First-principles data

VCo2Si [Fm-3m, No. 225]; WC; net moment 0.68 μB/atom
In6N5P [P3m1, No. 156], +0.8% equibiaxial strain in (0001); DFT (r2SCAN); volume 17.2 Å³/atom
TiNbVN3 [Imm2, No. 44], +4.5% equibiaxial strain in (100); DFT-LDA; volume 9.8 Å³/atom
TaTiC2 [R-3m, No. 166], in the unit cell of WTiC2; LAK; calculated band gap 0.00 eV